## Mg2ZnO3 in I4/mmm, under uniaxial strain of -0.8% in the [001] direction
PBEsol on HSE06 bands + spin-orbit coupling results
one-third of the trace of the electron mobility tensor at 300 K: 265.6 cm²/(V s)
μe along the stress axis at 300 K: 260.8 cm²/(V s)
mean electron mobility transverse to the applied stress at 300 K: 267.9 cm²/(V s)

## B4N2PAs in P3m1, +0.75% shear, axes [11-20] and [0001]
HSE results
frequency of the lowest Γ-point optical mode (negative values denote imaginary frequencies): 135.8 cm-1